First-principles data

* monoclinic zirconium(IV) oxide (space group P21/c, monoclinic), La(Zr)–Ti(Zr) complex, charge -2, spin 1/2, about C1 symmetry, nucleus: Zr with 7 O at 2.05 to 2.32 Å, 3.55 Å from the atom with the most spin: HSE (remark: hardly checked against measurements for such a metal; the isotropic part is numerically unsure by about 3 MHz; the isotropic part lacks core polarization) principal ⁹¹Zr hyperfine value (smallest in size) -3.61 MHz, principal ⁹¹Zr hyperfine value (middle in size) -3.92 MHz, principal ⁹¹Zr hyperfine value (largest in size) -4.80 MHz